HSE06 hybrid DFT run on SnBa₅S₆ (C2/m, No. 12) finished: formation energy = -1.9 eV per atom
r2SCAN+SOC run on Rh₂SrAs₂ (I4/mmm, No. 139), (100) facet, 4.0-Å-thick slab (remark: doubtful: it includes the strain energy of another functional's geometry) finished: surface energy = 1.0 J/m²
TPSS run on TlCaTeI (R3m, No. 160), neutral I interstitial (Iᵢ), 28-atom supercell, referenced to the pure elements (remark: doubtful: it includes the strain energy of another functional's geometry) finished: formation energy = 1.2 eV
r2SCAN meta-GGA run on Sc2CoSiGe (C2/m), (010) surface, 7.9 Å film finished: work function = 4.1 eV
DFT (PBEsol) run on Ga₃In₄Sb₇ (Cm, No. 8), neutral antisite Sb on the Ga sublattice (Sb_Ga) (site 1 of 3), 42-atom supercell, referenced to the pure elements finished: formation energy = 1.2 eV
optB88-vdW run on BiAgSr (F4̄3m, No. 216), (110) facet, 12.5-Å-thick slab finished: electron affinity = 3.7 eV
HSE06 hybrid DFT run on GaNi₂Ge₂ (Pmmn, No. 59), (010) facet, 8.2-Å-thick slab finished: density of states within about 0.2 eV of the Fermi level = 0.297 states/eV per atom
r2SCAN meta-GGA run on Zn₃Ni₂Y (P6/mmm, No. 191), Lu-on-Y substitution (Lu_Y), 1/6 substitution finished: lattice constant a = 5.081 Å, lattice constant c = 4.016 Å, mean distance from the doped site to its 18 nearest neighbours = 3.124 Å, change in volume per atom = -0.471 %